| formula | symmetry | method | remark | ΔE$_f$ [eV per atom] | measured |
|---|---|---|---|---|---|
| ZrFe$_3$Co$_2$ | Imm2 | r2SCAN-L | - | -0.2 | - |
| LuPd2Ag | P4/mmm | HSE06 | - | -0.9 | - |
| ZrGe$_2$O$_6$ | P-31m | r2SCAN+D3(BJ) | - | -2.5 | - |
| FeInAl$_2$ | I4/mmm | SevenNet-0 (machine-learned potential) | - | 0.1 | - |
| Sc$_2$As | P-62m | HSE06 | - | -1.1 | - |
| Sr$_2$CdO$_2$ClBr | I4mm | PBEsol+D3 | - | -2.4 | - |
| Cu$_6$Zn$_2$N | Fm-3m | PBEsol | - | 0.1 | - |
| GaAl$_6$Sb$_7$ | R3m | PBEsol | - | -0.1 | - |
| La$_2$Au$_4$Zn$_3$Cd | C222 | WC | doubtful: it includes the strain energy of another functional's geometry | -0.5 | - |
| SrPtO3 | P63mc | r²SCAN | - | -1.7 | - |
| LiO$_8$ | P-1 | BEEF-vdW | - | -0.3 | - |
| W$_3$Ta$_2$C$_5$ | P-6m2 | r2SCAN-L | - | -0.2 | - |
| MgGa$_2$ | P6/mmm | RPA@r2SCAN | - | -0.1 | MgGa2 (phase not stated): formation enthalpy -27.72 kJ/mol (derived from measured fusion and liquid mixing enthalpies, fusion and mixing calorimetry) |
| DyPtSi$_3$ | I4mm | r²SCAN | - | -0.8 | - |
| ordered Mo$_{0.5}$W$_{0.5}$O$_3$ | P-1 | BEEF-vdW | - | -2.1 | - |
| AuAg$_2$Sn$_2$Sb | R-3m | r2SCAN+SOC | - | 0.2 | - |
| MgSbO2F | P21/m | rVV10 | - | -2.4 | - |
| SrFeIrSe$_6$ | P312 | OFR2 | - | -0.5 | - |
| InAl$_6$P$_7$ | R3m | PBEsol | - | -0.5 | - |
| MgCd$_3$Pd$_6$Si$_2$ | R3m | r²SCAN | - | -0.5 | - |
| Ga4Si3GeTe4 | Cm | optB86b-vdW | doubtful: it includes the strain energy of another functional's geometry | -0.2 | - |
| ScGaAl$_2$N$_4$ | Pmm2 | optB88-vdW | - | -1.6 | - |
| Ca$_2$Ga$_2$Se$_5$ | P-3m1 | r2SCAN+rVV10 | doubtful: it includes the strain energy of another functional's geometry | -1.3 | - |
| GeHf3C3Sn | Amm2 | vdW-DF-cx | doubtful: it includes the strain energy of another functional's geometry | 0.3 | - |
| KOsF6 | R-3 | HSE06 | - | -2.3 | - |
| Mn$_2$OSe | I-42d | HSE06 | not the ground state | -1.4 | - |
| AgScGeS$_4$ | I-4 | SOGGA | doubtful: it relaxed to a cell whose proportions differ from the given one's by over 8% | -0.7 | - |
| TiReSi | P-62m | HSE06 | doubtful: it includes the strain energy of another functional's geometry | -0.9 | - |
| scheelite-type BaMoO4 | I41/a | SCAN | doubtful: it includes the strain energy of another functional's geometry | -2.8 | formation enthalpy -373.8 kcal/mol (298 K) |
| HfTiRh6 | P4/mmm | PBEsol | - | -0.7 | - |
| ordered NaBr$_{0.2}$I$_{0.8}$ | I4/mmm | PET-MAD-S 1.6 (machine-learned potential) | - | -1.7 | - |
| SrAu$_2$InSn | Imm2 | r2SCAN+rVV10 | - | -0.5 | - |